DFT results

Compound, Space group, Case, Theory, Remark, Result
diamond-cubic Ge, Fd-3m, "substitutional iron impurity (FeGe), at the measured lattice, charge -2, spin 2, about D2d symmetry, nucleus: Ge with 4 Ge at 2.45 Å, 7.99 Å from the atom with the most spin, mean of 8 alike", DD-PBE0 on HSE06 geometries, the isotropic part lacks core polarization, isotropic component of the germanium-73 hyperfine tensor -1.35 MHz; ⁷³Ge dipolar hyperfine constant T (A∥ = a_iso + 2T) -0.08 MHz
4H-SiC, P63mc, "complex of scandium substituting for silicon and interstitial fluorine (Sc_Si–F_i), 4H polytype, charge -1, spin 1/2, on the quasi-cubic site of Si, about C1 symmetry, nucleus: Sc with 1 F at 2.11 Å and 4 C at 2.11 to 2.26 Å, part of the defect, 2.26 Å from the atom with the most spin", r2SCAN on HSE06 geometries, this charge is never the stable one, site spin magnetisation (Voronoi-cell integration) 0.097 electrons
near-interfacial O_i defect in an a-HfO2/a-In2O3 stack, -, "3.1 Å into the amorphous HfO2 from interface 1, bonded to 3 Hf at charge 0, bonded to 3 Hf at charge -2", r²SCAN, one site in one model; includes a wider rearrangement of the stack; the defect moves or rebonds away from this site; not converged with the cell's size; its depth differs with its charge; the same calculation in HSE06 missed its lab check, effective Hubbard correlation energy U of the defect at charge -1 -1.18 eV
Si, Fd-3m, "interstitial Cl at the perfect 60° dislocation, Burgers vector 1/2⟨110⟩, line along ⟨110⟩, glide plane (111), core structure: glide set, with a 5/7 ring and its core atoms paired along the line, one defect per 15.4 Å of line", HSE06 on r2SCAN geometries, the same calculation in r2SCAN missed its lab check, "defect–dislocation binding energy for q = +1, positive for attraction 2.45 eV"
beta-Si3N4, P63/m, "Si on N's site next to interstitial H, on the N site with 3 Si neighbours at a mean 1.74 Å, net spin 1 μB at charge -1 and 0 μB at charge -2, in a metastable form at charge -1", HISS, one charge is never the lowest (negative U); the pair isn't bound at some charges; this method missed its lab check, double acceptor level (−/2−) above E_v 4.04 eV; double acceptor level (−/2−) below E_c 2.58 eV
gas-phase dissociation CoCp(NMe3)⁻ (in loosely held pieces) → CoCp⁻ + NMe3, -, -, ωB97M-V//ωB97X-D3(BJ), not checked against measurements; a structure keeps a stray imaginary mode; the ion is at best metastable; a dipole-bound anion wouldn't show in this basis, ΔE_diss(0 K) 0.12 eV
Ru(acac)3* → Ru(CH3C(O)CHC(CH2)O)(acac)2* + H* on B-modified Ru(10-15) (B coverage 10.6 nm⁻²), -, "1.69 nm² cell, acac: acetylacetonate", harmonic transition-state theory on RPBE//rev-vdW-DF2, "the surface itself rearranges; the program warned about an electronic state; the search may have missed a lower arrangement of the layer; may be too fast, as any rise to the separated fragments isn't counted", log10 k_fwd (s⁻¹) at 200 °C 10.0; log10 k_fwd (s⁻¹) at 300 °C 10.5; log10 k_fwd (s⁻¹) at 400 °C 10.9
"Pca2₁ Hf0.5Zr0.5O2 with 6.25% K on cation sites, compensated by vacancies on 4.69% of O sites", -, "stress-free, one quasi-random Hf15Zr15K2O61 cell, single domain, axis 1 the long one and 3 along the polarization as counted from fluorite", LDA, not checked against measurements; a more distorted form of the stress-free polar phase is lower, elastic stiffness C44 79 GPa; elastic stiffness C55 82 GPa; elastic stiffness C66 106 GPa
ligand redistribution SiHCl(CH3)2(g) + SiH4(g) → SiH2ClCH3(g) + SiH3CH3(g), -, -, ωB97X-D3(BJ), -, "Si–C bond distance (reacting bond, first reactant) 1.86 angstrom; Mayer bond order of the reacting Si-C bond in the first reactant 1.13; Hirshfeld stockholder charge of the first reactant's silicon atom 0.37 e; length of the reacting Si–H bond in the second reactant 1.48 angstrom; Mayer bond order of the reacting Si-H bond in the second reactant 0.96; Hirshfeld partial charge on the Si atom of the second reactant 0.29 e"
clean AlN(10-10), -, "ordered monolayer of the sulfonic acid C8H18O3S (R-SO3H → RSO3* + H*, R = octyl, H* on a surface anion)", BEEF-vdW on rev-vdW-DF2 geometries, "not checked against measurements; a small difference, which magnifies errors", differential reaction energy per molecule from 2.59 to 3.24 molecules/nm² (negative = favorable) -5.6 eV; differential reaction energy per molecule from 3.24 to 4.32 molecules/nm² (negative = favorable) -2.5 eV
Mg substituting for Co at the coincidence interface of Si-terminated CoSi2(111) with Ta-terminated WC-type TaN(0001), -, "one solute atom per 0.86 nm², matched at 7:12 surface cells, rotated by 10.9°, TaN strained by -2.2% and -2.2%", GGA-PBEsol, "not checked against measurements; an idealized interface, with no sites tried inside the TaN", "segregation energy from its most stable form, off the lattice sites beside an empty Co site, in bulk CoSi2 (negative if bound) (most stable site) -1.53 eV"
amorphous In-Ga-Zn oxide (In:Ga:Zn = 2:3:1), -, "O atom (bonded to 2 In, 1 Ga and 1 Zn; 3.79 Å from the defect) at interstitial H (charge -1; as H on metal; nearest metals Ga at 1.9 Å, In at 1.9 Å, Ga at 3.0 Å, Ga at 3.2 Å and Ga at 3.3 Å)", HSE06 on r2SCAN geometries, such values missed their lab check; a learned potential made the glass; usually not the lowest form at this charge, ¹⁷O C_Q 1.77 MHz
gas-phase ion-pair formation e⁻ + V(NtBu)Br3 → V(NtBu)Br2⁺ + Br⁻ + e⁻, -, -, ωB97M-V//ωB97X-D3(BJ), not checked against measurements, thermochemical threshold at 0 K 7.91 eV
homogeneous gas reaction Ga(C2H5)3 + Br → Ga(C2H4)(C2H5)2 + HBr (abstraction by Br), -, -, transition-state theory with Eckart tunneling on PBE0-D3(BJ)//ωB97X-D3(BJ), the pair may be trapped as a complex, decadic logarithm of the reaction rate constant in cm³ per molecule per second at 100 °C in the high-pressure limit -11.1; decadic logarithm of the reaction rate constant in cm³ per molecule per second at 200 °C in the high-pressure limit -11.3; decadic logarithm of the reaction rate constant in cm³ per molecule per second at 300 °C in the high-pressure limit -11.3; decadic logarithm of the reaction rate constant in cm³ per molecule per second at 400 °C in the high-pressure limit -11.3
chlorine interstitial (Cl_i) in a-In-Ga-Zn-O with In:Ga:Zn = 1:3:6, -, "at a site where it rests at charge -1 as a chloride ion, with Cl bonded to In at 2.55 Å, Zn at 2.58 Å, Zn at 2.64 Å, Fermi level at the conduction band minimum, against ½Cl2", HSE06, a learned potential made the glass; not checked against measurements; one site in one model, formation energy in charge state -1 -1.43 eV
interphase-boundary diffusion of Bi along the coincidence-matched Cu(111)/Ru(0001) interface, -, "matched at 13:12 surface cells, rotated by 16.1°, Ru strained by -2.7% and -2.7%", GGA-PBEsol, the same calculation in r2SCAN missed its lab check; an idealized interface, "Q along [-101] (formation + migration) 1.50 eV; Q along [1-21] (formation + migration) 1.50 eV; activation energy difference relative to bulk diffusion, along the easiest direction -0.07 eV; activation enthalpy of s·δ·D_gb relative to volume diffusion, lowest-energy direction -0.56 eV"
"(101) facet of anatase TiO2, fluorinated with 10.3 F per nm²", -, "reaction TiH3* + F* → Ti vacancy + TiH3F(g) at a top Ti atom (originally bonded to 4 O and 2 F), 1.16 nm² cell", ωB97M-V//r2SCAN+rVV10, not checked against measurements; a state may be metastable, energy to desorb the etch product 3.46 eV
zinc-blende GaAs, F-43m, "complex of sulfur substituting for arsenic and interstitial hydrogen (S_As–H_i), net spin 0 μB at charge +2 and 1 μB at charge +1, in a metastable form at charge +1", DD-r2SCAN + one-dimensional multiphonon theory with HSE06 coupling, "one charge is never the lowest (negative U); the pair isn't bound at some charges; from an extrapolated curve; such values missed their lab check badly, and real capture can be far faster", "direct non-radiative multiphonon capture cross-section for electrons at 300 K, defect initially in charge state +2 1.8e-13 cm²"
polar o-phase (Pca21) Hf0.5Zr0.5O2 (111) layer between two grounded Pt (111) contacts, -, "6 cation planes thick, ordered alloy, fcc Pt strained to fit the film, abrupt single-domain model, polarization counted from cubic fluorite, with Nb in place of all the outermost cations and 1/2 O added for each outermost cation at its top interface, polarized toward the top interface", PBEsol with a finer k-mesh on r2SCAN+rVV10 geometries, "the same calculation in HSE06 missed its lab check; an electrode reconstructed; rough, as the potential in the film isn't linear; the film became distorted at an interface", E_C − E_F at the interface that the polarisation points away from 2.19 eV; n-type SBH (polarization into the interface) 1.72 eV; hole injection barrier at the electrode from which the polarization points away 1.88 eV; hole SBH at the interface on the head side of the polarization vector 2.35 eV
"Pca2₁ HfO2 with 6.25% Ca on cation sites, compensated by vacancies on 3.12% of O sites", -, "(111) film at 0% biaxial strain, one quasi-random Hf30Ca2O62 cell, uniform polarization reversal through the tetragonal structure", r²SCAN, not checked against measurements; the tetragonal structure is distorted, "ferroelectric switching barrier 54.9 meV per formula unit; energy of the polarization-reversed state with respect to the starting state, for a fixed dopant arrangement 40.8 meV per formula unit; c-axis spontaneous polarization, half the polarization change on switching 43.4 μC/cm2"
pristine Cu2O(111) after adsorption of 9.7 HCl/nm², -, 1.24 nm² cell, r2SCAN+rVV10, "a rebuilt layer, which a real surface needn't reach", "mean Bader charge on the unmodified surface, lifted Cu bonded to 3 added Cl 0.56 e; final mean Bader charge on lifted surface Cu with 3 bonds to added Cl 0.60 e; avg. d(Cu–Cu) of intact backbonds before modification (lifted surface Cu bound to 3 added Cl) 2.519 angstrom; average length of the intact Cu–Cu back bonds after surface modification, for a lifted surface Cu bonded to 3 added Cl 2.526 angstrom"
α-cristobalite SiO2(101) with 4.9 single silanols per nm², -, "reaction O-AlMe(OiPr)* + NH2 → O-Al(OiPr)(CH2)* + NH3 (hydrogen abstraction by a radical; following O-H* + AlMe2(OiPr) → O-AlMe(OiPr)* + CH4; the grafted Al is bonded to one O and one OH of the surface), 1.63 nm² cell", transition-state theory on r2SCAN+rVV10, not checked against measurements; a higher saddle may lie on the way; a lower path may exist; depends by tenths of an eV on whether the radical is hydrogen-bonded; depends on whether the radical takes a hydrogen bond, common logarithm of the rate coefficient in s⁻¹ for reaction from the adsorbed state at T = 100 °C 2.8; common logarithm of the rate coefficient in s⁻¹ for reaction from the adsorbed state at T = 200 °C 5.2
N3≡Ga• dangling bond near the SiO2/Al0.25Ga0.75N polar-face interfaces, -, "0.6 Å into the Al0.25Ga0.75N from interface 1, the metal face, (0001), of Al0.25Ga0.75N against SiO2, total charge 0, reaction: among the atoms of Ga-H + H2O, a step that breaks Ga-H, Ga-O and O-H and forms Al-O, Ga-O and H-H", HSE06, one path at one site in one model; a more direct path may be much lower; may include a change elsewhere in the stack; not checked against measurements, "forward energy barrier 1.29 eV; activation energy for the reverse reaction, E_a,r 0.25 eV"
monoclinic Ga2O3, -, "phosphorus substituting for oxygen (PO), on the O site with 3 Ga neighbours at a mean 1.91 Å, net spin 1 μB at charge +2 and 0 μB at charge +1, in a metastable form at charge +1", DD-r2SCAN, one charge is never the lowest (negative U); the host also self-traps holes; such values missed their lab check, full width at half maximum of the emission band at 0 K for hole capture at charge +1 0.52 eV
Rh in place of one Si atom in the top plane of the Ni/Si-terminated NiSi(111) surface, -, "axes b < a < c, Rh relaxes off the site", r2SCAN+rVV10 on rescaled rev-vdW-DF2 geometries, the same calculation in rev-vdW-DF2 missed its lab check on pure metals; a host atom moved far off its site, "substitutional energy of Rh at the Si site (μ_Rh and μ_Si from the pure solids) 0.80 eV; solute segregation energy (zero at the corresponding site 4.9 Å deep, negative where this site is more stable) -0.98 eV"
Ti(0001) with 3.4 I per nm² on its terrace, -, "etch step *TiI2 + *I → TiI3(g) (the Ti is an adatom, and takes I from the terrace), 1.19 nm² cell", r2SCAN+rVV10, not checked against measurements; r2SCAN+rVV10's magnetism here may be an artefact; the open-shell product is less sure; the saddle may be that of another motion, "overall energy barrier, desorption included (largest energy rise from any state to any later state) 5.68 eV"
zinc-blende SiGe, -, "complex of a missing germanium atom and interstitial oxygen (v_Ge–O_i), an ordered alloy, net spin 1 μB at charge -1 and 0 μB at charge -2", HSE06, the same atoms are lower as another defect; such values missed their lab check, "E_rel (q = -1, from the q = -2 geometry) 0.15 eV; S_HR in charge state -1, from the geometry of charge state -2 10; accepting-mode phonon energy ħΩ for charge state -1, along the -1/-2 configuration coordinate 14 meV; E_rel (q = -2, from the q = -1 geometry) 0.15 eV; S_HR in charge state -2, from the geometry of charge state -1 11; accepting-mode phonon energy ħΩ for charge state -2, along the -1/-2 configuration coordinate 15 meV"
"Si-substituted cubic BN (F-43m) ([Si] = 5.3×10²¹ cm⁻³, 6.25% of B sites)", -, "periodic array of neutral dopants, at the undoped r2SCAN lattice, no spin-orbit coupling", TASK on r2SCAN geometries, not checked against measurements, free-electron density normalized to the dopant density (n/N_dop) 1
V2AlC, P63/mmc, "MAX-phase structure, in tension along [10-10], other stresses relaxed", r²SCAN, -, volume change at 15% tensile strain 8.2 %; volume change at 17.5% tensile strain 9.6 %; volume change at 20% tensile strain 11.0 %; volume change at 22.5% tensile strain 12.3 %; volume change at 25% tensile strain 13.4 %; volume change at 27.5% tensile strain 14.6 %
clean Ir(111) surface, -, "band of the skeletal bend at C bonded to three C and Pt (mixed with the skeletal bend at CH bonded to two C, Ir and Pt; Ir-C stretch of CH2 bonded to C and Ir; the 2nd highest in wavenumber of 3 such; one mode per cell) at the reacting site after the step Pt(MeCp)Me3 → C9H15Pt* + H* (Pt(MeCp)Me3 dissociates at a C-H bond of the ring's methyl), 1.0 nm² cell", rev-vdW-DF2, not checked against measurements; the product may have lower forms, I_IR per cell (E ⊥ surface) 2.5 km/mol
bare (001)-oriented monoclinic ZrO2 surface, -, "ordered monolayer of the thiol C18H38S (R-SH → RS* + H*, R = octadecyl, H* on a surface anion), 2.48 molecules per nm², 2 per cell", BEEF-vdW on rev-vdW-DF2 geometries, not checked against measurements; the surface may rebuild to a lower form; includes a rearrangement of the surface, "ΔE_rxn per molecule (vs uncoated surface + gas, negative if favourable) -2.12 eV"
underdense amorphous InGaZnO4 of density 4.75 g/cm³, -, "Zn atom (bonded to 3 O and 1 H; to 4 O without the defect; 1.87 Å from the defect) at an O vacancy holding two H (charge 0; as two H on metals; the missing O was bonded to 1 In and 3 Zn; nearest metals Zn at 1.8 Å, In at 1.9 Å, Zn at 2.0 Å, Zn at 3.2 Å and Zn at 3.2 Å)", HSE06 on r2SCAN geometries, such values missed their lab check; a learned potential made the glass; includes a lasting rearrangement of the glass, ⁶⁷Zn quadrupolar coupling constant C_Q -35.6 MHz